With HSEsol, we obtain for the (110) facet of Ag3Al7 intermetallic (space group C2/m) (8.7 Å thin film) a work function of 4.13 eV.